DFT results

According to r2SCAN, Ta (Im-3m) (in tension along [110], other stresses relaxed) (remark: past the first instability in r2SCAN) has a distance between the Ta-Ta neighbours that the load stretches most (at 10% tensile strain) of 3.002 Å, a distance between the Ta-Ta neighbours that the load stretches most (at 12.5% tensile strain) of 3.044 Å, a distance between the Ta-Ta neighbours that the load stretches most (at 15% tensile strain) of 3.093 Å, a distance between the Ta-Ta neighbours that the load stretches most (at 17.5% tensile strain) of 3.142 Å, a distance between the Ta-Ta neighbours that the load stretches most (at 20% tensile strain) of 3.198 Å and a distance between the Ta-Ta neighbours that the load stretches most (at 22.5% tensile strain) of 3.247 Å.